r²SCAN run on monoclinic Sc6O5 (1 0 -1) (C2/m, #12) finished: work function = 2.46 eV
r²SCAN run on hexagonal ruthenium monoboride (11-23) (P6_3/mmc, #194) finished: work function = 4.74 eV
r²SCAN run on LiPd2Ga (P4/mmm), (101) surface finished: work function = 4.27 eV
r²SCAN run on orthorhombic NbYB4 (0 1 0) (Pbam, #55) finished: work function = 4.27 eV
r²SCAN run on orthorhombic TlRa (1 5 0) (Cmcm, #63) finished: work function = 2.46 eV
r²SCAN run on In2S (P-3m1), (0001) surface finished: work function = 3.73 eV
GGA-PBEsol run on monoclinic Ag9Ba (2 0 -1) (C2/m, #12) finished: work function = 3.47 eV
GGA-PBEsol run on hexagonal ordered PdSb0.25As0.75 (11-22) (P-6m2, #187) finished: work function = 4.74 eV
r²SCAN run on monoclinic titanium dicarbide (1 1 1) (C2/c, #15) finished: work function = 4.16 eV
r²SCAN run on tetragonal Mo3V2H (1 1 4) (I-4m2, #119) finished: work function = 3.82 eV
r²SCAN run on NH4WO3 (P-4m2), (110) surface finished: work function = 2.24 eV
r²SCAN run on Mg2Ga4Sn (I4/mmm), (112) surface finished: work function = 4.35 eV